{"compound": "Co3Si5Sb", "space_group": "P-3m1, No. 164", "method": "DFT-r2SCAN", "weight gain in the first step of copper uptake [%]": 115.8}
{"compound": "Co3Si6H", "space_group": "P-3m1, No. 164", "method": "DFT-r2SCAN", "weight gain in the first step of copper uptake [%]": 220.2}